Crystal & Space group & System & Theory & Remark & Result \\
\hline
BN & No. 216 & N-on-B antisite defect, trigonal C_3v center, charge q = +1 & PBEsol at r2SCAN's lattice & - & mean N–N distance (defect N to 3 neighbours) 1.460 Å \\
TaAs & No. 109 & free-standing [100] NW (diameter 1.24 nm), 24 atoms per unit cell, composition Ta12As12 & r2SCAN & partly reconstructed from the ideal cut; magnetic here, unlike the bulk, perhaps spuriously; another spin state competes; another spin state is nearly tied, and may conduct very differently & algebraically smallest magnetic moment on any atom (largest moment defined as positive) -0.02 μ_B; sum of local magnetic moments per 24-atom cell 0.77 μ_B \\
RhCl(CO)2* → RhCl(CO)* + CO* on CH3-precovered (5.9 nm⁻²) Al/Rh-terminated RhAl(110) & - & slab area 1.01 × 10⁻¹⁴ cm² per cell & r2SCAN+rVV10//rev-vdW-DF2 & the same calculation in rev-vdW-DF2 missed its lab check on clean surfaces' barriers; any barrier to entering the layer is left out & ETS − E(gas-phase reactant) -2.68 eV \\
non-crystalline In2O3 & - & In atom (neighbours O at 2.13, 2.16, 2.16, 2.21 and 2.22 Å; H at 1.89 Å; nearest metal In at 3.01 Å; 1.89 Å from the defect) at two interstitial H from a split H2 (charge 0; as one H on metal and a hydroxyl; the metals nearest to either H are In at 1.9 Å, In at 2.1 Å, In at 2.6 Å, In at 2.6 Å and In at 3.1 Å) & LAK ΔSCF on r2SCAN geometries & not checked against measurements; a learned potential made the glass; includes a lasting rearrangement of the glass & In 3d chemical shift in binding energy, referenced to the average of all In sites in the defect-free film -0.30 eV \\
ScAl7N8 & No. 8 & K replacing Sc, chemically ordered alloy & DD-RSH-CAM & - & q_max (stable charge states) 2 e; lower end of the stable charge-state range -2 e \\
freestanding Hf0.5Zr0.5O2 membrane with (010) faces and 6 cation layers, derived from the antipolar orthorhombic Pbca polymorph & - & Miller indices referred to a 10.0 × 5.2 × 5.1 Å cell, alternating Hf and Zr planes, 2 HF adsorbed per 51 Å² cell on each surface & PBEsol on r2SCAN+rVV10 geometries & not checked against measurements; sensitive to the arrangement of H & magnitude of the vacuum potential step across the slab 0.06 eV \\
MgO & - & Ge replacing Mg, spin-polarized, total moment 0 μB at charge state +2 and 1 μB at charge state +1 & r2SCAN & one charge is never the lowest (negative U); such barriers missed their lab check, and real ones can be far lower & height of the crossing point above the initial-state minimum in the configuration coordinate diagram, hole capture at q = +1 0.43 eV \\
Be_Ta substitutional defect in amorphous Ta50C25N25 & - & mean of the per-site values & RPBE on r2SCAN geometries & not checked against measurements; a learned potential made the glass; only 1 site gave a value; sites were chosen for an easy hop of the host's atom & vacancy binding energy, Eb, with a neighbouring Ta vacancy (positive if attractive) 0.15 eV; difference in vacancy-mediated diffusion activation energy from Ta self-diffusion, taken as barrier difference less vacancy binding energy -1.23 eV \\
β-Si3N4(0001) with 6.0 NH2 and 6.0 NH per nm² & - & band of the twist of NH2 bonded to Hf and Si (mixed with the wag of NH2 bonded to Hf and Si; 2 modes per cell) at the reacting site before the step N-HfCl3* + N2H4 → N-HfCl2(NHNH2)* + HCl (earlier: HfCl4 binds at N-H and loses Cl as HCl), 1.5 nm² cell & r2SCAN+rVV10 & such values missed their lab check in r2SCAN+rVV10 & minimum harmonic wavenumber among the band's modes 964 cm-1; highest harmonic normal-mode frequency within the band 978 cm-1 \\
gas-phase protolysis Cu(P(CH3)3)(acac) + HCOOH → Cu(P(CH3)3)(HCOO) + Hacac & - & Hacac: acetylacetone (enol), acac: acetylacetonate & collision-limit rate theory on PW6B95-D3(BJ)//ωB97X-D3(BJ) & the same calculation in ωB97M-V missed its lab check on rates; no saddle was found, and the real rate may be far lower & log10 of an upper limit on the rate constant (cm³ molecule⁻¹ s⁻¹) at 100 °C in the high-pressure limit -9.7; log10 of an upper limit on the rate constant (cm³ molecule⁻¹ s⁻¹) at 200 °C in the high-pressure limit -9.5; log10 of an upper limit on the rate constant (cm³ molecule⁻¹ s⁻¹) at 300 °C in the high-pressure limit -9.5; log10 of an upper limit on the rate constant (cm³ molecule⁻¹ s⁻¹) at 400 °C in the high-pressure limit -9.4 \\
the transition state of the gas-phase ligand exchange MoI4 + SiCl4 → MoClI3 + SiCl3I & - & triplet path & ωB97X-D3(BJ) & - & r_Si–I (forming bond) 2.66 Å; Mayer bond order of the forming Si-I bond 0.71 \\
Ge & - & complex formed by a substitutional C impurity and a substitutional Ga impurity, at the measured lattice, charge -1, C3v symmetry, local vibrational mode: the 2nd highest of 2 & r2SCAN & - & harmonic isotopic shift Δν relative to ¹²C on ¹³C labeling of the defect's C atom -19.3 cm-1 \\
AlN & - & complex formed by Ge replacing Al and S replacing N, charge -1, spin 1/2, about Cs symmetry, nucleus: N with 4 Al at 1.86 to 1.91 Å, 3.16 Å from the atom with the most spin & DD-PBE0 on HSE06 geometries & - & a_iso(¹⁴N) 18.9 MHz; axial part b of the ¹⁴N hyperfine interaction (A∥ = a_iso + 2b) 1.52 MHz; ¹⁴N nuclear quadrupole coupling constant -0.28 MHz; site spin magnetisation (Voronoi-cell integration) 0.042 electrons \\
zircon (ZrSiO4) & - & diffusion of interstitial Hf, path: the lowest for long-range travel along one line, charge +4 & r2SCAN & a rival form or path lies close; it may have changed its form; not checked against measurements & Em at +2% biaxial (001) in-plane strain 0.376 eV \\
reaction Mo(PhMe)2* → Mo(cyclo[C(CH2)CHCHCHCHCH])(PhMe)* + H* on Mo(110) precovered with 9.1 O per nm² & - & slab area 1.75 × 10⁻¹⁴ cm² per cell & rev-vdW-DF2 & this method missed its lab check on clean surfaces' barriers; the barrier may be too high, as the path starts above the reactants' lowest state; the layer rearranges into a higher form than its reference, and a lower one may exist; it binds differently on the clean surface; the clean surface's cell may differ in width & TS energy shift, covered minus clean surface, gas-referenced 1.16 eV \\
baddeleyite-type HfO2 & - & complex formed by W replacing Hf and interstitial H, net spin moment: 1 μB for charge +2, 2 μB for charge +1, metastable defect configuration for charge +1 & HISS & the pair isn't bound at some charges; this method missed its lab check & E(2+/+) - E_VBM 3.70 eV; E_CBM - E(2+/+) 2.88 eV \\
amorphous GaZnO_x (Ga/Zn = 1/5) & - & O atom (bonded to 4 Zn; 3.21 Å from the defect) at an O vacancy (charge 0; the missing O was bonded to 1 Ga and 3 Zn; nearest metals Ga at 1.6 Å, Zn at 1.7 Å, Zn at 2.6 Å, Zn at 2.8 Å and Ga at 3.2 Å) & LAK on r2SCAN geometries & such values missed their lab check; a learned potential made the glass & ¹⁷O quadrupole coupling C_Q (eQV_zz/h) 4.70 MHz \\
SiO2 film on the Si(110) substrate & - & added Cl atom (bonded to 1 Si at 2.01 Å; 4.9 Å into the amorphous SiO2 from the interface) at a Si dangling bond (backed by three O) with added Cl (charge 0; 4.6 Å into the amorphous SiO2 from the interface) in a stack & HSE06 ΔSCF & atoms' shifts narrowly missed their lab check; one small model of the interface & Cl 2p3/2 BE (vs. Si VBM, calibrated to one measured peak) 199.15 eV \\
β-Ga2O3 & - & complex formed by F replacing O and Mg replacing Ga, charge +1, spin 1/2, on the O site with 3 Ga at a mean 1.91 Å and the Ga site with 6 O at a mean 2.00 Å, about C1 symmetry, nucleus: Ga with 4 O at 1.80 to 1.92 Å, 1.92 Å from the atom with the most spin & DD-PBE0 on HSE06 geometries & - & ⁶⁹Ga nuclear quadrupole coupling eQV_zz/h 34.1 MHz; site spin magnetisation (Voronoi-cell integration) -0.005 electrons \\
O3/Ru(10-15) precovered with dmbd at a density of 1.2 nm⁻² & - & 1.69 nm² cell, dmbd: 2,3-dimethylbutadiene & rev-vdW-DF2 & includes a transfer of charge that depends on the cell, and is probably overstated; an adsorbed state may be short-lived; only a state on top of the layer, and a chemisorbed one may have been missed; it may split as it lands & longest O-O bond length in the adsorbate 1.32 Å \\
pristine Cu(111) & - & intact adsorbed CH3Cl, coverage = 1.14/nm2 & r2SCAN on r2SCAN+rVV10 geometries & - & work function of the adsorbate-covered surface 4.08 eV \\
Al(C2H5)3 adsorbed on Al-terminated Al3Ti(110) precovered with 12.9 F per nm² & - & 1.4 nm² cell & rev-vdW-DF2 & the surface itself rearranges; the search may have missed a lower arrangement of the layer; may include a further rebuilding of the surface & q_Bader(ads) 0.09 e; work function change upon adsorption, ΔΦ 0.02 eV; harmonic ν_max of the adsorbate 3033 cm-1 \\
Si0.5Ge0.5(100)-(2×1), with one H on each dimer atom, then modified (added HCl: 0.8 per nm²) & - & recoil ejection of H from the surface, kick along the outward normal to the H atom, which has 1 H-Ge bond to the surface and lies 0.41 Å below the highest atom, 1.22 nm² cell at 0 K & RPBE on r2SCAN geometries & not checked against measurements & ΔE for removal of neutral H to infinity (all atoms frozen) 2.97 eV \\
isolated V adatom on a 1T-HfS2 monolayer & - & - & transition-state theory on rev-vdW-DF2 with r2SCAN+rVV10's prefactor & the same calculation in r2SCAN+rVV10 missed its lab check on barriers & single-path hopping rate in the most favorable direction at 25 °C 8.5e-05 s⁻¹; single-path hopping rate in the most favorable direction at 100 °C 0.21 s⁻¹; single-path hopping rate in the most favorable direction at 250 °C 1600 s⁻¹; single-path hopping rate in the most favorable direction at 400 °C 220000 s⁻¹ \\